Calculated properties

ωB97M-V//ωB97X-D3(BJ) predicts that the gas-phase dissociative ionization e⁻ + GaH2Et → GaHEt + H⁺ + 2 e⁻ (remark: not checked against measurements) has a thermochemical threshold energy at 0 K of 16.85 eV.

BEEF-vdW on rescaled rev-vdW-DF2 geometries gives Ge_Si in NiSi(111) (Ni/Si-terminated, site depth 4.9 Å) (axes chosen so that b < a < c) (remark: the same calculation in rev-vdW-DF2 missed its lab check on pure metals) a substitution energy (Ge taken from solid Ge, Si returned to solid Si) of 0.49 eV.

r²SCAN + T-matrix and Boltzmann transport predicts that an interstitial F atom in bixbyite indium sesquioxide (-1 charge state, 1 × 10²⁰ defects per cm³, excluding phonon scattering by free carriers) (remark: this method missed its lab check on dopants that give free carriers; the defect's scattering is probably a little low) has a lattice thermal conductivity at 300 K (free paths limited by boundaries to 20 nm) of 3.63 W/(m K), a lattice thermal conductivity at 300 K (free paths limited by boundaries to 100 nm) of 6.02 W/(m K) and a lattice thermal conductivity at 300 K (free paths limited by boundaries to 1000 nm) of 10.1 W/(m K).

r²SCAN with semicore states gives a Ga atom (bonded to 4 O at 1.78 to 1.90 Å) in amorphous InGaZnO_x (In/Ga/Zn molar ratio 1/1/2) (melt-quench model no. 1, without defects) (remark: such values missed their lab check; a learned potential made the glass) a quadrupole coupling C_Q of ⁷¹Ga of -24.8 MHz.

scalar-relativistic LDA gives an isolated pair of neutral B and Ge atoms (lowest electronic state found, relative to the separate atoms) (remark: not checked against measurements) an interaction energy (0.8 Å apart) of 68.41 eV, an interaction energy (0.9 Å apart) of 43.09 eV, an interaction energy (1 Å apart) of 27.22 eV, an interaction energy (1.1 Å apart) of 16.81 eV, an interaction energy (1.2 Å apart) of 9.531 eV and an interaction energy (1.3 Å apart) of 4.461 eV.

rev-vdW-DF2 gives the reaction Ta(NH2)I2* + H* → Ta(NH2)I* + HI* on N-terminated ε-TaN(10-11) (remark: this method puts whole depositions too far uphill) a reaction energy (each species adsorbed separately) of 1.98 eV.

detailed balance with unit sticking on RPBE//rev-vdW-DF2 predicts that adsorbed BH2OC(CF3)(CHC(CF3)(O)) on Ir(211) (remark: the same calculation in rev-vdW-DF2 missed its lab check on binding energies; a bond is so stretched that an adsorbate may be little more than its pieces; some starts fell apart, so it may be short-lived) has a log10 of the desorption rate constant in s⁻¹ (200 °C) of 5.8, a log10 of the desorption rate constant in s⁻¹ (300 °C) of 8.0 and a log10 of the desorption rate constant in s⁻¹ (400 °C) of 9.4.

DFT (LDA) predicts that t-ZrO2:Pb (P42/nmc) with 6.25% Pb on the cation sublattice and 3.12% charge-compensating V_O on the O sublattice (zero pressure, one Zr30Pb2O62 SQS) (remark: not checked against measurements) has a calculated band gap (counting any defect levels) of 3.38 eV.

DFT-r2SCAN gives an O atom (bonded to 2 In and 1 Ga; 3.67 Å from the defect) at interstitial H (charge -1; as a hydroxyl; nearest metals Ga at 2.5 Å, In at 2.6 Å, Ga at 2.6 Å, In at 2.8 Å and Ga at 2.9 Å) in amorphous In-Ga-O with In:Ga = 1:2 (remark: not checked against measurements; a learned potential made the glass; metals trap two of the electrons, and in HSE06 such forms are almost never as stable as charge +1; includes a lasting rearrangement of the glass; without the cell's charged background, about 0.2 eV higher per unit of positive charge; with the core hole its sign may differ) an initial-state O 1s binding-energy shift (relative to its element's mean in the defect-free film) of -1.05 eV and an initial-state O 1s binding-energy shift (relative to the same atom without the defect) of -0.38 eV.

HISS + one-dimensional multiphonon theory with HSE06 coupling gives an Ir atom occupying a Ga lattice site in CuAu-I ordered In0.5Ga0.5As (total magnetization (μB): 1 for q = +1, 2 for q = 0) (remark: the spin is unsure; from an extrapolated curve; other routes probably dominate; such values missed their lab check badly, and real capture can be far faster) a direct multiphonon capture cross-section at 300 K (electron capture at charge +1) of 1.1e-23 cm².

DFT-r2SCAN predicts that an O atom (bonded to 1 In, 1 Ga and 1 Zn; 3.86 Å from the defect) at interstitial H (charge +1; as a hydroxyl; nearest metals Zn at 2.4 Å, In at 2.4 Å, Zn at 2.5 Å, Zn at 2.7 Å and Zn at 2.7 Å) in amorphous InGaZnO_x (In/Ga/Zn molar ratio 1/3/2) (remark: such values missed their lab check; a learned potential made the glass) has a quadrupole coupling C_Q of ¹⁷O of 5.40 MHz and a field-gradient asymmetry η of 0.54.

transition-state theory on ωB97M-V//r²SCAN+rVV10 predicts that the reaction EtOH → OEt* + H* (by O-H scission, opening one of the surface's Si-O bonds; EtOH = ethanol) on methylated amorphous SiO2 (a model of SiOCH), with 2.8 Si-CH3 and 1.4 OH per nm² (1.45 nm² cell, gas at 10 Pa) (remark: r2SCAN+rVV10 missed its lab check on sticking probabilities; one patch of a glass that a learned potential made; the slab may have a lower form) has a Arrhenius activation energy of the reaction from the adsorbed state (250 °C) of 0.87 eV, a log10 of the rate constant of the reaction from the adsorbed state in s⁻¹ (250 °C) of 3.3, a log10 of the reverse rate constant in s⁻¹ (250 °C) of 3.2 and a log10 of the forward rate per site in s⁻¹, ignoring the reverse reaction (250 °C) of -2.3.

rev-vdW-DF2//r²SCAN+rVV10 gives an inhibitor layer of 1,2,4-triazole (bound by triazole + OH* → C2H2N3* + H2O) on a-HfO2 with an OH site density of 6.7 sites/nm² (1.19 nm² periodic slab model) (remark: r2SCAN+rVV10 missed its lab check on layers' densities and losses; one patch of a glass that a learned potential made) a reaction energy per added molecule (from 0 to 0.8 per nm²) of -0.36 eV, a reaction energy per added molecule (from 0.8 to 1.7 per nm²) of -0.54 eV, a reaction energy per added molecule (from 1.7 to 2.5 per nm²) of -0.10 eV, a reaction energy per added molecule (from 2.5 to 3.3 per nm²) of -0.26 eV, a reaction energy per added molecule (from 3.3 to 4.2 per nm²) of -0.11 eV and a reaction energy per added molecule (from 4.2 to 5 per nm²) of 0.82 eV.

DFT-r2SCAN gives the La_Al substitution in the Mo(110)/amorphous Al2O3/Mo(110) sandwich containing 6.2 extra O per nm² (in amorphous Al2O3, 9.1 Å from the outermost electrode layer at interface 2, site with 4 O nearest neighbours, areal density 8.9×10¹³ cm⁻²) (remark: one site in one model; the defect moves or rebonds away from this site) a charge state at the electrode's Fermi level of 0.00 e, a number of Bader electrons that the electrode gains from the defect of 0.03, a Bader charge of the La atom of 2.14 e and a length of the La atom's shortest bond, to O of 2.31 Å.

rev-vdW-DF2 gives the Yb(C5H5)3 crystal (P212121 molecular crystal, primitive cell of 4 formula units) (remark: this method missed its lab check on differences between like compounds; probably too high, as the crystal has no thermal expansion or disorder) a sublimation entropy at 298 K and 1 bar of 203 J/(mol K).

r²SCAN+rVV10//rev-vdW-DF2 predicts that the reaction RhCp(CO)2* + O* → Rh(CO)2* + cyclo[CH(O)CHCHCHCH]* on Rh(111) precovered with 10.2 O per nm² (periodic surface cell of 1.57 square nanometres) (remark: the same calculation in rev-vdW-DF2 missed its lab check on clean surfaces' barriers; the barrier may be far too high, as the path may not begin at the reactant's lowest pose; the layer rearranges into a higher form than its reference, and a lower one may exist; the barrier may be too low, as DFT didn't follow the whole path; only an estimate, as no saddle converged; the slab's lower magnetic state isn't used) has an activation barrier from the separately adsorbed reactants of 3.44 eV.